Calculated properties

Ti3PtN (titanium platinum nitride) (space group Cmcm) by r²SCAN -> Im ε_inter at ħω = 0.5 eV 71, Im ε_inter at ħω = 0.75 eV 50, Im ε_inter at ħω = 1 eV 37, Im ε_inter at ħω = 1.25 eV 30, Im ε_inter at ħω = 1.5 eV 28, Im ε_inter at ħω = 2 eV 22
Y3In3TiTe8 (yttrium indium titanium telluride) (space group R-3m) by r2SCAN+rVV10 -> density of electronic states at εF 0.13 per eV per atom